Task: estimate the r²SCAN+rVV10 result for BiInSn2Te4 (space group I-4m2).
Answer: product of resistivity and electron mean free path along the least favourable axis 57.1 ×10⁻¹⁶ Ω m²

Task: estimate the HSE06 result for Na₃Pr₂HoSe₆ (space group #12) (remark: 4f levels left out).
Answer: calculated direct gap Eg^dir 2.92 eV

Q: What does r²SCAN give for pyrochlore Sm₂Tc₂O₇?
A: The electron effective mass is 2.80 m₀.

Task: estimate the r²SCAN result for Y₆GaSi₂ (space group #71).
Answer: B0 63 GPa

Q: What does r²SCAN give for CrPd₄PtP (space group #123)?
A: The cell volume per atom is 14.9 Å³/atom.

Task: estimate the r²SCAN result for BaAgGa (space group #198).
Answer: principal EFG component Vzz at the Ga site 6.41 ×10²¹ V/m², Ga-site field-gradient asymmetry parameter 0.00, Ga quadrupolar coupling magnitude 26.5 MHz and highest Ga NQR frequency 13.3 MHz

Task: estimate the r²SCAN result for Ti₄Nb₂C₃Sb₃ (space group #15).
Answer: unscreened plasma frequency 3.45 eV, vF,rms 3.62 ×10⁵ m/s, ρλ 16.3 ×10⁻¹⁶ Ω m², lowest Drude plasma frequency 3.01 eV, largest intraband plasma frequency 3.71 eV and best-axis ρλ 14.2 ×10⁻¹⁶ Ω m²

Task: estimate the r²SCAN result for La₃CoSi₃ (space group #2).
Answer: formation enthalpy -0.67 eV per atom

Task: estimate the HSE06 result for MgNiSn (space group P4/nmm).
Answer: calculated band gap Eg 0.00 eV

Task: estimate the r²SCAN result for Ba3RhPd (space group P21/m).
Answer: ⟨V_Bader⟩(Ba) 32.5 Å3, ⟨V_Bader⟩(Rh) 30.4 Å3 and ⟨V_Bader⟩(Pd) 43.7 Å3

Task: estimate the r²SCAN result for Pa₃N₄Se (space group #123).
Answer: Pa-6d N(EF) per eV per Pa atom 0.080, Pa-5f N(EF) per eV per Pa atom 0.40, N-2p N(EF) per eV per N atom 0.008 and Se-4p N(EF) per eV per Se atom 0.006

Q: What does HSE06 give for K₂Li(NH₂)₃ (space group #84)?
A: The calculated direct gap Eg^dir is 3.71 eV and the calculated energy gap including spin-orbit interaction is 3.62 eV.

Task: estimate the r²SCAN result for Ba₂PtZrO₆ (space group #225).
Answer: distance to the convex hull 0.0 meV per atom, cohesive energy Ec 5.94 eV per atom, D_calc 7.88 g/cc and SOC-corrected formation energy -2.697 eV per atom

Q: What does r²SCAN+rVV10 give for Ba3Au4Sb2 (space group C2/m)?
A: The second-order elastic constant C44 is 24.8 GPa, the second-order elastic constant C55 is 28.6 GPa, the second-order elastic constant C66 is 22.0 GPa, the second-order elastic constant C15 is -9.2 GPa, the second-order elastic constant C25 is -13.7 GPa and the second-order elastic constant C35 is -10.2 GPa.

Task: estimate the r²SCAN result for Ca₂Lu₂Sn₂O (space group #139).
Answer: absorptance averaged over the solar spectrum in the opaque limit 59 %, visible transmittance T_vis at a film thickness of 10 nm 32 %, bandwidth of hyperbolic dispersion 0.00 eV and average interband ε₂ between 800 and 2500 nm 12

Task: estimate the r²SCAN+U result for Mg₂VWO₆ (space group #1).
Answer: conduction-band effective mass at 18° from the a axis 1.9 m₀, electron mass 11° off the ab-plane normal 3.0 m₀ and effective mass mn* for electrons 15° away from [11̄0] 6.1 m₀

Q: What does r²SCAN give for MgZr₃N (space group #47)?
A: The lightness (L*) is 79, the CIE 1976 a* coordinate is 1, the yellowness (b*) is 4 and the colour coordinate C* (CIELAB) is 4.

Q: What does r²SCAN give for Pt₆CuGa₂ (space group #136)?
A: The real part of the relative permittivity at 633 nm is -9.1 and the imaginary part of the relative permittivity at 633 nm is 22.

Q: What does r²SCAN give for Pr₅Sn₃ (space group #193)?
A: The shortest Pr–Sn bond length is 3.22 Å.

Q: What does r²SCAN give for WMnFe4 (space group F-43m)?
A: The bare conduction-electron plasma energy Ep is 3.78 eV, the lowest plasmon energy is 9.53 eV, the absorptance averaged over the solar spectrum in the opaque limit is 40 %, the visible transmittance T_vis at a film thickness of 10 nm is 14 % and the average interband ε₂ between 800 and 2500 nm is 40.

Q: What does r²SCAN give for Ba₂Pd₆SiB (space group #166)?
A: The real part of the relative permittivity at 633 nm is 3.9 and the imaginary part of the relative permittivity at 633 nm is 18.

Q: What does r²SCAN give for Sr2Al3 (space group Fdd2)?
A: The bare conduction-electron plasma energy Ep is 2.62 eV, the smallest principal value of unscreened ħω_p is 1.85 eV, the lowest plasmon energy is 11.30 eV, the plasmonic figure of merit −ε′/ε″ at 633 nm is 0.41, the absorptance averaged over the solar spectrum in the opaque limit is 40 % and the visible transmittance T_vis at a film thickness of 10 nm is 29 %.

Q: What does r²SCAN give for ErMn₂ (space group #194)?
A: The B0 is 58 GPa.

Q: What does r²SCAN give for LaHf₂Zn₉ (space group #166)?
A: The electronic density of states at the Fermi level N(EF) is 0.48 per eV per atom.

Task: estimate the r²SCAN result for Li₈CeO₆ (space group #148).
Answer: rate of change of the band gap with pressure 26.0 meV/GPa, calculated bandgap volume deformation potential αV -2.21 eV, calculated logarithmic volume derivative of the minimum direct bandgap -2.21 eV and hydrostatic bulk modulus 84.7 GPa

Q: What does r²SCAN give for Ti₅RhGa₆ (space group #71)?
A: The shortest Rh–Ga bond length is 2.71 Å, the shortest Ti–Ga bond length is 2.73 Å and the shortest Ti–Ti bond length is 2.77 Å.

Q: What does r²SCAN give for MnPd₆Al₅ (space group #65)?
A: The maximum local spin magnetic moment μ_spin within a sphere is 4.13 Bohr magnetons.

Q: What does r²SCAN+rVV10 give for C₂H₃KN₁₀O₃ (space group #14)?
A: The shortest O–H bond length is 0.97 Å, the shortest N–H bond length is 1.07 Å, the shortest O–N bond length is 1.24 Å, the shortest N–N bond length is 1.28 Å, the shortest C–N bond length is 1.33 Å and the shortest K–O bond length is 2.74 Å.

Q: What does r²SCAN give for BaCaAu2 (space group P63/mmc)?
A: The interband imaginary permittivity ε″ at 3 eV is 6.0 and the interband imaginary permittivity ε″ at 5 eV is 3.8.

Q: What does r²SCAN give for Sr₃Al₂SbO₉ (space group #164)?
A: The unscreened plasma frequency is 1.47 eV, the vF,rms is 2.10 ×10⁵ m/s, the ρλ is 48.5 ×10⁻¹⁶ Ω m², the lowest Drude plasma frequency is 0.39 eV, the largest intraband plasma frequency is 1.78 eV and the best-axis ρλ is 33.1 ×10⁻¹⁶ Ω m².

Task: estimate the r²SCAN+rVV10 result for Pt₂Bi₂Te (space group #11).
Answer: product of resistivity and electron mean free path along the least favourable axis 37.2 ×10⁻¹⁶ Ω m²

Task: estimate the r²SCAN result for La₃ZnAl₃ (space group #12).
Answer: μ0M 0.025 T and P(EF) 23 %